According to r2SCAN on r2SCAN+rVV10 geometries, the reaction Ti-O + NH3 → Ti-NH2 + H-O of one molecule with one Ti-O bond in amorphous phase of TiSi2O6 (lowest-lying among such bonds considered) (remark: barely checked against measurements; a learned potential made the glass; probably about 0.2 eV too low, to judge by coupled cluster on molecules; the search is unsure in glasses with a metal; a higher saddle may lie on the way) has a barrier height ΔE‡ relative to the infinitely separated molecule and glass of 0.28 eV.

According to rev-vdW-DF2 on r2SCAN+rVV10 geometries, the reaction Al-N + H2S → Al-SH + H-N of one molecule with one Al-N bond in amorphous phase of AlN (at one 1.81 Å bond picked for a low transition state and for a low product, with the attacked Al bonded to 4 N, and the leaving N to 4 Al at angles of 86°, 109° and 126° to the bond) (remark: barely checked against measurements; a learned potential made the glass; other bonds change too; probably about 0.2 eV too low, to judge by coupled cluster on molecules; the search is unsure in glasses with a metal; the attacked bond doesn't fully break) has a barrier height ΔE‡ relative to the infinitely separated molecule and glass of 1.84 eV and an ETS − E(lowest state of the molecule beside the bond) of 0.59 eV.

At the PBE0-D3(BJ) on r2SCAN+rVV10 geometries level, the reaction Ge-Ge + HCl → Ge-Cl + H-Ge of one molecule with one Ge-Ge bond in amorphous phase of GeSe (d(Ge–Ge) = 2.58 Å, site selected for a low-lying TS, attacked Ge (3 Se + 1 Ge), leaving Ge (1 Se + 2 Ge, at 93° and 97° to the bond)) (remark: barely checked against measurements; a learned potential made the glass; probably about 0.2 eV too low, to judge by coupled cluster on molecules; the attacked bond doesn't fully break) shows a barrier height ΔE‡ relative to the infinitely separated molecule and glass of 0.93 eV and an ETS − E(lowest state of the molecule beside the bond) of 0.64 eV.

At the PBE0-D3(BJ) on r2SCAN+rVV10 geometries level, the reaction Zn-O + H2 → Zn-H + H-O of one molecule with one Zn-O bond in amorphous phase of Zn2SiO4 (site: one bond selected for low TS energy, length: 3.4 Å, attacked Zn neighbours: 3 O, leaving O neighbours: 1 Si + 1 Zn, angles to the bond at O: 107°, 120°) (remark: barely checked against measurements; a learned potential made the glass; other bonds change too; probably about 0.2 eV too low, to judge by coupled cluster on molecules; the search is unsure in glasses with a metal; reducing the cations instead may be far more favourable; the attacked bond doesn't fully break; counted from a lower form of the glass) shows a barrier height ΔE‡ relative to the infinitely separated molecule and glass of -0.01 eV.

At the PBE0-D3(BJ) on r2SCAN+rVV10 geometries level, the reaction Nb-O + CH3OH → Nb-OCH3 + H-O of one molecule with one Nb-O bond in amorphous phase of Nb2O5 (one scissile bond of 3.39 Å selected for a low-lying transition state, with 5 O around the target Nb and 2 Nb around the leaving O, whose other bonds are at 113° and 134° to it) (remark: barely checked against measurements; a learned potential made the glass; other bonds change too; probably about 0.2 eV too low, to judge by coupled cluster on molecules; the search is unsure in glasses with a metal; the attacked bond doesn't fully break; counted from a lower form of the glass) shows a barrier height ΔE‡ relative to the infinitely separated molecule and glass of -0.38 eV.

According to r2SCAN+rVV10, the reaction Si-H + HCl → Si-Cl + H2 of one molecule with one Si-H bond in Si-rich hydrogenated amorphous silicon nitride (a-SiN:H, 13 at.% H, Si52N56H16 supercell) (lowest-lying among such bonds considered) (remark: barely checked against measurements; the glass is a bond-switching model; probably about 0.2 eV too low, to judge by coupled cluster on molecules; the molecule may have easier ways to react) has a barrier height ΔE‡ relative to the infinitely separated molecule and glass of 0.17 eV.

At the r2SCAN on r2SCAN+rVV10 geometries level, the reaction Si-CH3 + H2S → Si-SH + CH4 of one molecule with one Si-CH3 bond in amorphous organosilicate dielectric (SiCOH) averaging 0.33 methyl groups per silicon atom (simulated as Si30C10O55H30) (at a typical Si–C linkage of 1.83 Å, target Si bonded to 3 O and 1 C, leaving C to 3 H and 1 Si, with Si–C–X angles of 110°, 111° and 112°) (remark: barely checked against measurements; the glass is a bond-switching model; probably about 0.2 eV too low, to judge by coupled cluster on molecules) shows a barrier height ΔE‡ relative to the infinitely separated molecule and glass of 2.61 eV and an ETS − E(lowest state of the molecule beside the bond) of 2.80 eV.

At the PBE0-D3(BJ) on r2SCAN+rVV10 geometries level, the reaction Se-Se + H2S → Se-SH + H-Se of one molecule with one Se-Se bond in amorphous phase of GeSe2 (bond length 2.35 Å at one typical site, Se under attack bonded to 1 Se and 1 Ge, leaving Se to 1 Se and 1 Ge, inclined 94° to the bond) (remark: barely checked against measurements; a learned potential made the glass; probably about 0.2 eV too low, to judge by coupled cluster on molecules; the highest of 2 saddles; leaves out any barrier to the bond's final parting; a higher saddle may lie on the way) shows a barrier height ΔE‡ relative to the infinitely separated molecule and glass of 1.29 eV and an ETS − E(lowest state of the molecule beside the bond) of 1.75 eV.

According to r2SCAN+rVV10, the reaction La-O + CH3OH → La-OCH3 + H-O of one molecule with one La-O bond in amorphous phase of La2Si2O7 (on average for 2 bonds taken as representative) (remark: barely checked against measurements; a learned potential made the glass; probably about 0.2 eV too low, to judge by coupled cluster on molecules; the search is unsure in glasses with a metal; the molecule may have easier ways to react) has a barrier height ΔE‡ relative to the infinitely separated molecule and glass of 1.74 eV.

At the r2SCAN on r2SCAN+rVV10 geometries level, the reaction Zr-O + H2S → Zr-SH + H-O of one molecule with one Zr-O bond in amorphous phase of ZrO2 (on average for 2 bonds taken as representative) (remark: barely checked against measurements; a learned potential made the glass; probably about 0.2 eV too low, to judge by coupled cluster on molecules; the search is unsure in glasses with a metal; many such bonds gave no path; the molecule may have easier ways to react; at some sites the attacked bond doesn't fully break; at some sites a higher saddle may lie on the way) shows a barrier height ΔE‡ relative to the infinitely separated molecule and glass of 3.91 eV.

According to r2SCAN on r2SCAN+rVV10 geometries, the reaction P=O + HCl → P(Cl)-OH of one molecule with one P=O bond in BPSG dielectric containing three boron and two phosphorus atoms per 14 silicon atoms (represented by Si28B6P4O75) (lowest-lying among such bonds considered) (remark: barely checked against measurements; the glass is a bond-switching model; probably about 0.2 eV too low, to judge by coupled cluster on molecules; the molecule may have easier ways to react) has a barrier height ΔE‡ relative to the infinitely separated molecule and glass of 0.79 eV.

At the PBE0-D3(BJ) on r2SCAN+rVV10 geometries level, the reaction Si-Si + H2S → Si-SH + H-Si of one molecule with one Si-Si bond in H12Si108 model of a-Si:H with 10% H (for a typical Si–Si bond of 2.36 Å, with 4 Si neighbors on the attacked atom and 4 on the leaving atom, whose other bonds make angles of 88°, 102° and 111° with this bond) (remark: barely checked against measurements; a learned potential made the glass; other bonds change too; some cells of the glass have a lower form; probably about 0.2 eV too low, to judge by coupled cluster on molecules) shows a barrier height ΔE‡ relative to the infinitely separated molecule and glass of 2.40 eV.

At the r2SCAN+rVV10 level, the etch step (*O)2SiF2 + HCl(g) + NH3(g) → (*O)SiClF2 + *OH + NH3(g) (HCl breaking the Si-O back bond, with NH3 as the proton's relay; once the site has reacted with 1 HF) on OH-terminated amorphous SiO2 (4.1 OH nm⁻²) (at the silicon atom that originally has 1.57 and 1.58 Å Si-F bonds and 1.60 and 1.61 Å Si-O bonds, losing the 1.61 Å bond, 1.45 nm² per cell) (remark: this method missed its lab check on barriers; a higher saddle may lie on the way; one patch of a glass that a learned potential made; one site of one small amorphous model; the saddle covers only a later part of the step; the surface is metastable, as it has a lower form) shows a TS energy relative to isolated reactants of -0.70 eV.

At the rev-vdW-DF2 on r2SCAN+rVV10 geometries level, the reaction Na-O + NH3 → Na-NH2 + H-O of one molecule with one Na-O bond in amorphous phase of Na2Si2O5 (on average for 3 bonds taken as representative) (remark: barely checked against measurements; a learned potential made the glass; probably about 0.2 eV too low, to judge by coupled cluster on molecules; the search is unsure in glasses with a metal; many such bonds gave no path; at some sites the attacked bond doesn't fully break; a higher saddle may lie on the way; at some sites it includes a lasting rearrangement of the glass) shows a barrier height ΔE‡ relative to the infinitely separated molecule and glass of 1.95 eV.

At the rev-vdW-DF2 on r2SCAN+rVV10 geometries level, the reaction Sr-O + H2 → Sr-H + H-O of one molecule with one Sr-O bond in amorphous phase of SrTiO3 (attack at Sr in 7-fold O coordination, breaking a typical 2.59 Å bond to O, which has 1 Ti and 3 Sr nearest neighbors and bond angles of 89°, 97° and 110° with that bond) (remark: barely checked against measurements; a learned potential made the glass; other bonds change too; probably about 0.2 eV too low, to judge by coupled cluster on molecules; the search is unsure in glasses with a metal; reducing the cations instead may be far more favourable; the attacked bond doesn't fully break) shows a barrier height ΔE‡ relative to the infinitely separated molecule and glass of 1.42 eV and an ETS − E(lowest state of the molecule beside the bond) of 0.86 eV.

According to PBE0-D3(BJ) on r2SCAN+rVV10 geometries, the reaction Ge-S + H2S → Ge-SH + H-S of one molecule with one Ge-S bond in amorphous phase of GeS2 (at a typical Ge–S–Ge linkage of 82°, breaking bond 2.26 Å, target Ge bonded to 4 S, leaving S to 2 Ge) (remark: barely checked against measurements; a learned potential made the glass; probably about 0.2 eV too low, to judge by coupled cluster on molecules) has a barrier height ΔE‡ relative to the infinitely separated molecule and glass of 1.14 eV and an ETS − E(lowest state of the molecule beside the bond) of 0.48 eV.

According to r2SCAN on r2SCAN+rVV10 geometries, the reaction Si-O + NH3 → Si-NH2 + H-O of one molecule with one Si-O bond in amorphous Y2Si2O7 (at one 1.64 Å bond picked as typical, with the attacked Si bonded to 4 O, and the leaving O to 2 Si and 1 Y at angles of 101° and 121° to the bond) (remark: barely checked against measurements; a learned potential made the glass; other bonds change too; probably about 0.2 eV too low, to judge by coupled cluster on molecules; the search is unsure in glasses with a metal; the highest of 2 saddles; includes a lasting rearrangement of the glass) has a barrier height ΔE‡ relative to the infinitely separated molecule and glass of 2.69 eV.

At the r2SCAN on r2SCAN+rVV10 geometries level, the reaction Si-O + HCl → Si-Cl + H-O of one molecule with one Si-O bond in amorphous phase of Si4O5N2 (one bond selected for low ETS, r = 1.63 Å, θ(Si–O–Si) = 131°, nearest neighbors of attacked Si: 3 O and 1 N, of leaving O: 2 Si) (remark: barely checked against measurements; a learned potential made the glass; probably about 0.2 eV too low, to judge by coupled cluster on molecules; the attacked bond doesn't fully break) shows a barrier height ΔE‡ relative to the infinitely separated molecule and glass of 0.77 eV and an ETS − E(lowest state of the molecule beside the bond) of 0.93 eV.

At the rev-vdW-DF2 on r2SCAN+rVV10 geometries level, the reaction Si-O + HBr → Si-Br + H-O of one molecule with one Si-O bond in amorphous SiO_x (x = 1.75) in a supercell of composition Si40O70 (one reaction site chosen for its low-lying saddle point, scissile bond 1.63 Å, target Si with a first shell of 3 O and 1 Si, leaving O shared by 2 Si at an angle of 129°) (remark: barely checked against measurements; the glass is a bond-switching model; probably about 0.2 eV too low, to judge by coupled cluster on molecules; the highest of 2 saddles) shows a barrier height ΔE‡ relative to the infinitely separated molecule and glass of 0.66 eV and an ETS − E(lowest state of the molecule beside the bond) of 1.02 eV.